Simulation summary

Formula, Space group, Case, Functional, Remark, Result
Ni on free-standing pristine 1L 1H-MoS2 under +6% biaxial strain (tensile), -, -, rev-vdW-DF2 on r²SCAN+rVV10 geometries, the same calculation in r2SCAN+rVV10 missed its lab check, "binding energy at the most stable site, relative to the free atom (positive = bound) 3.68 eV; energy at the penetration transition state, referenced to the free atom -2.21 eV"
monoclinic HfO2, P21/c, "defect pair of a native oxygen interstitial and interstitial hydrogen (O_i–H_i), charge state +1, at the O site coordinated by 3 Hf at 2.04–2.14 Å", r²SCAN, -, QTAIM charge of a single O atom 3.8 Å away from the defect centre -1.36 e; QTAIM charge of a single O atom 3.9 Å away from the defect centre -1.28 e; QTAIM charge of a single Hf atom 4.1 Å away from the defect centre 2.65 e; QTAIM charge of a single O atom 4.3 Å away from the defect centre -1.34 e
InGaZnO4 (amorphous), -, "O atom (bonded to 1 In, 1 Ga and 2 Zn; to 1 In, 1 Ga and 1 Zn without the defect; 3.58 Å from the defect) at interstitial H (charge +1; as a hydroxyl; nearest metals Zn at 2.5 Å, Zn at 2.5 Å, In at 2.6 Å, In at 2.8 Å and In at 3.1 Å)", r²SCAN, such values missed their lab check; a learned potential made the glass; includes a lasting rearrangement of the glass, C_Q (e²qQ/h) of ¹⁷O -2.81 MHz; EFG asymmetry parameter η 0.56
one F atom replacing one O atom in amorphous In-Ga-Zn oxide (In:Ga:Zn atomic ratio 3:1:2), -, "in place of an O atom that was bonded to two Zn (1.96, 2.05 Å) and two In (2.11, 2.31 Å)", HSE06 (relaxed in HSE06), a learned potential made the glass; not checked against measurements; one site in one model, charge-state transition level (+/-) under the CBM -0.90 eV
neutral Kr atom interacting with a second neutral Kr atom in vacuum, -, "state: lowest found, ratio: interaction energy / unscreened nuclear repulsion energy", scalar-relativistic r²SCAN, this method missed its lab check on noble gases' repulsion below 80 eV, Coulomb screening function at an internuclear distance of 0.7 Å 0.0248; Coulomb screening function at an internuclear distance of 0.8 Å 0.0176; Coulomb screening function at an internuclear distance of 0.9 Å 0.0131; Coulomb screening function at an internuclear distance of 1 Å 0.00993; Coulomb screening function at an internuclear distance of 1.1 Å 0.00758; Coulomb screening function at an internuclear distance of 1.2 Å 0.00581
gas-phase electron-impact dissociative ionization YH2(OH) + e⁻ → OH⁺ + YH2 + 2e⁻, -, -, CCSD(T)//ωB97X-D3(BJ), not checked against measurements, 0 K thermochemical threshold energy 18.65 eV
amorphous SiO2 with 4.1 OH per nm², -, "etch step (*O)3SiF + CHF3(g) → (*O)2SiF2 + *OCHF2 (CHF3 breaking the Si-O back bond), at the Si that starts bonded to F at 1.58, O at 1.60, O at 1.61 and O at 1.63 Å, whose 1.63 Å bond breaks, 1.45 nm² cell", transition-state theory on HSE06-D3(BJ)//r²SCAN+rVV10, "r2SCAN+rVV10 missed its lab check on barriers; one patch of a glass that a learned potential made; one site of one small amorphous model; the reference surface relaxed to a lower form; the saddle may be that of another motion; the surface is metastable, as it has a lower form", "log10 reaction rate (s⁻¹ per free site, from gas, 1 Torr, 25 °C) -36.1; log10 reaction rate (s⁻¹ per free site, from gas, 1 Torr, 250 °C) -20.0; log10 reaction rate (s⁻¹ per free site, from gas, 1 Torr, 600 °C) -11.1; log₁₀ of the surface reaction rate constant k (s⁻¹) from the adsorbed state at 25 °C -29.2; log₁₀ of the surface reaction rate constant k (s⁻¹) from the adsorbed state at 250 °C -11.6; log₁₀ of the surface reaction rate constant k (s⁻¹) from the adsorbed state at 600 °C -2.1"
reactant complex for HfI4 + SiF(OH)(OSiH3)2 → Hf(OSiF(OSiH3)2)I3 + HI in the gas phase, -, singlet; second reactant: a molecular model of a silanol beside a fluoride; surface modeled: silica, ωB97X-D3(BJ), -, interatomic distance R(Hf-I) for the bond cleaved during the reaction 2.71 Å; Hf–I Mayer BO (bond cleaved in the reaction) 1.04; interatomic distance R(H-O) for the bond cleaved during the reaction 0.97 Å; H–O Mayer BO (bond cleaved in the reaction) 0.87; Hf–O separation for the bond created by the reaction 2.31 Å; Mayer bond order of the Hf–O bond formed in the reaction 0.33
"Ir(111)-(2×2)-O (θ = 1/4, fcc sites)", -, "C atom (bonded to 3 H and C) of intact adsorbed acetic acid, coverage = 0.98/nm2", r²SCAN ΔSCF on r²SCAN+rVV10 geometries, "at best metastable, as a reacted form is lower; the hole is probably overscreened in this small cell", BE(C 1s) relative to the Fermi edge with single-line experimental calibration 285.43 eV
electron-attachment-induced cleavage of vapor-phase C3F3 into neutral CFCCF and the atomic fluorine anion, -, parent molecule: trifluoropropargyl radical, ωB97M-V//ωB97X-D3(BJ), not checked against measurements; a ground state's spin is unsure, 0 K thermochemical threshold energy 1.29 eV
IrO2, P42/mnm, Ru on O's site, PBEsol on r²SCAN geometries, -, local magnetic moment on Ru 0.0 Bohr magnetons
the CsCl-type RuAl(110) / about 10 Å of melt-quenched Ti2ON / CsCl-type RuAl(110) junction, -, "the lowest in energy of 3 small samples, listed from the bottom up, close-packed rows parallel", RPBE, the same calculation in r2SCAN missed its lab check; a learned potential made the glass; the film is partly ordered, unrelaxed work of separation at the weakest rigid cut 2.90 J m⁻²; W_sep (relaxed) at the weakest rigid cut 0.85 J m⁻²; rigid work of separation (between the lower RuAl and the Ti2ON) 3.94 J/m²; rigid work of separation (between the Ti2ON and the upper RuAl) 4.32 J/m²